Calculated properties

[G0W0 from r2SCAN] 1T'-TaTe2 in C2/m: G0W0 band narrowing at the Fermi level (r2SCAN starting point) = -1 %, occupied band width W_occ (G0W0 starting from r²SCAN) = 6.47 eV, G0W0 quasiparticle weight at the Fermi level (r2SCAN starting point) = 0.685
[G0W0 from r2SCAN] TlSe-type InGaTe2 in I4/mcm: G0W0 band narrowing at the Fermi level (r2SCAN starting point) = -21 %, occupied band width W_occ (G0W0 starting from r²SCAN) = 7.39 eV, G0W0 quasiparticle weight at the Fermi level (r2SCAN starting point) = 0.756
[G0W0 from r2SCAN] Bi3MgO7 in Pnma: G0W0 band narrowing at the Fermi level (r2SCAN starting point) = -6 %, occupied band width W_occ (G0W0 starting from r²SCAN) = 5.80 eV, G0W0 quasiparticle weight at the Fermi level (r2SCAN starting point) = 0.584
[G0W0 from r2SCAN] Rb2Zn5Sb4 in Cmcm: G0W0 band narrowing at the Fermi level (r2SCAN starting point) = -16 %, occupied band width W_occ (G0W0 starting from r²SCAN) = 5.94 eV, G0W0 quasiparticle weight at the Fermi level (r2SCAN starting point) = 0.754
[G0W0 from r2SCAN] Ba3PbBi2O9 in C2/m: G0W0 band narrowing at the Fermi level (r2SCAN starting point) = -11 %, occupied band width W_occ (G0W0 starting from r²SCAN) = 9.11 eV, G0W0 quasiparticle weight at the Fermi level (r2SCAN starting point) = 0.683
[G0W0 from r2SCAN] Ba4Nb3O10 in I4/mmm: G0W0 band narrowing at the Fermi level (r2SCAN starting point) = 5 %, occupied band width W_occ (G0W0 starting from r²SCAN) = 1.20 eV, G0W0 quasiparticle weight at the Fermi level (r2SCAN starting point) = 0.616
[G0W0 from r2SCAN] Ba4Pb3BiO12 in P2/m: G0W0 band narrowing at the Fermi level (r2SCAN starting point) = -15 %, occupied band width W_occ (G0W0 starting from r²SCAN) = 11.52 eV, G0W0 quasiparticle weight at the Fermi level (r2SCAN starting point) = 0.677
[G0W0 from r2SCAN] Rb2Tl2Br5 in Ima2: G0W0 band narrowing at the Fermi level (r2SCAN starting point) = -31 %, occupied band width W_occ (G0W0 starting from r²SCAN) = 7.52 eV, G0W0 quasiparticle weight at the Fermi level (r2SCAN starting point) = 0.609
[G0W0 from r2SCAN] K3Ta2O7 in I4/mmm: G0W0 band narrowing at the Fermi level (r2SCAN starting point) = -6 %, occupied band width W_occ (G0W0 starting from r²SCAN) = 6.05 eV, G0W0 quasiparticle weight at the Fermi level (r2SCAN starting point) = 0.451
[G0W0 from r2SCAN] SnTaS2 in P63/mmc: G0W0 band narrowing at the Fermi level (r2SCAN starting point) = 1 %, occupied band width W_occ (G0W0 starting from r²SCAN) = 9.99 eV, G0W0 quasiparticle weight at the Fermi level (r2SCAN starting point) = 0.715
[G0W0 from r2SCAN] MgTi2O4 in Cmcm: G0W0 band narrowing at the Fermi level (r2SCAN starting point) = 7 %, occupied band width W_occ (G0W0 starting from r²SCAN) = 1.95 eV, G0W0 quasiparticle weight at the Fermi level (r2SCAN starting point) = 0.524
[G0W0 from r2SCAN] Rb4BaF5 in I4/m: G0W0 band narrowing at the Fermi level (r2SCAN starting point) = -3 %, occupied band width W_occ (G0W0 starting from r²SCAN) = 0.78 eV, G0W0 quasiparticle weight at the Fermi level (r2SCAN starting point) = 0.471
[G0W0 from r2SCAN] ZrNbC2 in R-3m: G0W0 band narrowing at the Fermi level (r2SCAN starting point) = -1 %, occupied band width W_occ (G0W0 starting from r²SCAN) = 6.75 eV, G0W0 quasiparticle weight at the Fermi level (r2SCAN starting point) = 0.743
[G0W0 from r2SCAN] Ba4ZrNb9O18 in I4/mmm: G0W0 band narrowing at the Fermi level (r2SCAN starting point) = -3 %, occupied band width W_occ (G0W0 starting from r²SCAN) = 8.99 eV, G0W0 quasiparticle weight at the Fermi level (r2SCAN starting point) = 0.655
[G0W0 from r2SCAN] Bi3Se4 in R-3m: G0W0 band narrowing at the Fermi level (r2SCAN starting point) = -4 %, occupied band width W_occ (G0W0 starting from r²SCAN) = 6.51 eV, G0W0 quasiparticle weight at the Fermi level (r2SCAN starting point) = 0.733
[G0W0 from r2SCAN] SnNb5Se8 in C2/m: G0W0 band narrowing at the Fermi level (r2SCAN starting point) = 0.00 %, occupied band width W_occ (G0W0 starting from r²SCAN) = 6.86 eV, G0W0 quasiparticle weight at the Fermi level (r2SCAN starting point) = 0.678
[G0W0 from r2SCAN] Sr2N in R-3m: G0W0 band narrowing at the Fermi level (r2SCAN starting point) = 1 %, occupied band width W_occ (G0W0 starting from r²SCAN) = 3.34 eV, G0W0 quasiparticle weight at the Fermi level (r2SCAN starting point) = 0.60
[G0W0 from r2SCAN] Nb3S2 in I4/mmm: G0W0 band narrowing at the Fermi level (r2SCAN starting point) = 5 %, occupied band width W_occ (G0W0 starting from r²SCAN) = 7.67 eV, G0W0 quasiparticle weight at the Fermi level (r2SCAN starting point) = 0.716
[G0W0 from r2SCAN] Zr2Se3 in C2/m: G0W0 band narrowing at the Fermi level (r2SCAN starting point) = 0.00 %, occupied band width W_occ (G0W0 starting from r²SCAN) = 6.73 eV, G0W0 quasiparticle weight at the Fermi level (r2SCAN starting point) = 0.68
[G0W0 from r2SCAN] Ta2NbSe2S4 in Cm: G0W0 band narrowing at the Fermi level (r2SCAN starting point) = -5 %, occupied band width W_occ (G0W0 starting from r²SCAN) = 6.37 eV, G0W0 quasiparticle weight at the Fermi level (r2SCAN starting point) = 0.655
[G0W0 from r2SCAN] BaTaSe3 in P6_3/mmc: G0W0 band narrowing at the Fermi level (r2SCAN starting point) = -5 %, occupied band width W_occ (G0W0 starting from r²SCAN) = 7.26 eV, G0W0 quasiparticle weight at the Fermi level (r2SCAN starting point) = 0.642
[G0W0 from r2SCAN] LiHfS2 in R3m: G0W0 band narrowing at the Fermi level (r2SCAN starting point) = 1 %, occupied band width W_occ (G0W0 starting from r²SCAN) = 1.14 eV, G0W0 quasiparticle weight at the Fermi level (r2SCAN starting point) = 0.672
[G0W0 from r2SCAN] Sn5SbTe4 in R-3m: G0W0 band narrowing at the Fermi level (r2SCAN starting point) = -1 %, occupied band width W_occ (G0W0 starting from r²SCAN) = 8.14 eV, G0W0 quasiparticle weight at the Fermi level (r2SCAN starting point) = 0.736
[G0W0 from r2SCAN] LiTi2S4 in C2/m: G0W0 band narrowing at the Fermi level (r2SCAN starting point) = 2 %, occupied band width W_occ (G0W0 starting from r²SCAN) = 6.50 eV, G0W0 quasiparticle weight at the Fermi level (r2SCAN starting point) = 0.578
[G0W0 from r2SCAN] BaSn2Bi in Cm: G0W0 band narrowing at the Fermi level (r2SCAN starting point) = 1 %, occupied band width W_occ (G0W0 starting from r²SCAN) = 4.40 eV, G0W0 quasiparticle weight at the Fermi level (r2SCAN starting point) = 0.733
[G0W0 from r2SCAN] Zr2SnC MAX phase in P6_3/mmc: G0W0 band narrowing at the Fermi level (r2SCAN starting point) = 0.00 %, occupied band width W_occ (G0W0 starting from r²SCAN) = 5.78 eV, G0W0 quasiparticle weight at the Fermi level (r2SCAN starting point) = 0.74
[G0W0 from r2SCAN] Sr3Ta5O15 in P4/mbm: G0W0 band narrowing at the Fermi level (r2SCAN starting point) = -4 %, occupied band width W_occ (G0W0 starting from r²SCAN) = 0.47 eV, G0W0 quasiparticle weight at the Fermi level (r2SCAN starting point) = 0.626
[G0W0 from r2SCAN] Bi2Ta3S6 in P6_3/mcm: G0W0 band narrowing at the Fermi level (r2SCAN starting point) = -1 %, occupied band width W_occ (G0W0 starting from r²SCAN) = 7.34 eV, G0W0 quasiparticle weight at the Fermi level (r2SCAN starting point) = 0.689
[G0W0 from r2SCAN] La3Nb8O24 in C2/m: G0W0 band narrowing at the Fermi level (r2SCAN starting point) = -9 %, occupied band width W_occ (G0W0 starting from r²SCAN) = 0.49 eV, G0W0 quasiparticle weight at the Fermi level (r2SCAN starting point) = 0.591
[G0W0 from r2SCAN] Ge4SbTe5 in Immm: G0W0 band narrowing at the Fermi level (r2SCAN starting point) = -4 %, occupied band width W_occ (G0W0 starting from r²SCAN) = 10.28 eV, G0W0 quasiparticle weight at the Fermi level (r2SCAN starting point) = 0.744
[G0W0 from r2SCAN] CaGaN in P4/nmm: G0W0 band narrowing at the Fermi level (r2SCAN starting point) = -5 %, occupied band width W_occ (G0W0 starting from r²SCAN) = 4.05 eV, G0W0 quasiparticle weight at the Fermi level (r2SCAN starting point) = 0.691
[G0W0 from r2SCAN] GaZr4Se8 in R-3m: G0W0 band narrowing at the Fermi level (r2SCAN starting point) = -7 %, occupied band width W_occ (G0W0 starting from r²SCAN) = 6.06 eV, G0W0 quasiparticle weight at the Fermi level (r2SCAN starting point) = 0.653